Task: estimate the MS2 result for the Bi_{Ge} defect in Ge2SiN4 (space group I-42d, no. 122) (1 in 8).
Answer: net spin magnetisation per cell 1 μB and maximum atom-resolved spin moment 0.165 μB

Q: What does PET-MAD-S 1.6 (machine-learned potential) give for Hf3Se5Te (space group Cm, no. 8) (remark: doubtful: it includes the strain energy of another functional's geometry)?
A: The E_form is -1.44 eV per atom.

Task: estimate the AM05 result for the (001) face of monazite-type PbCrO4 (10.4 Å film) (remark: doubtful).
Answer: CBM depth below vacuum 5.37 eV

Task: estimate the PBE result for the (110) face of MgZnO2 (space group P4/mmm, no. 123) (8.6 Å film).
Answer: CBM depth below vacuum 3.43 eV

Task: estimate the PET-OMat-S (machine-learned potential) result for the (100) surface of Pt2Si (space group I4/mmm) (9.8 Å film).
Answer: specific surface energy 1.45 J m⁻²

Q: What does PBE give for CoAl (space group P4/mmm, no. 123) (under -0.5% of biaxial strain in the (001) plane)?
A: The unit cell dimension a is 2.837 Å and the c is 2.865 Å.

Q: What does PBE give for Lu4Se3S (space group Pm-3m, no. 221)?
A: The density of states within about 0.4 eV of the Fermi energy is 0.443 states/eV per atom, the maximum phonon frequency at Γ (simulation cell) is 221.9 1/cm and the alloy formation enthalpy from the Fm-3m parent compounds LuS and LuSe is 20.26 meV/atom.

Q: What does r²SCAN give for a (010)-cut slab of K2Au2GeSe4 (about 10 Å thick (on the ordered crystal's own axes))?
A: The ionization energy is 5.33 eV.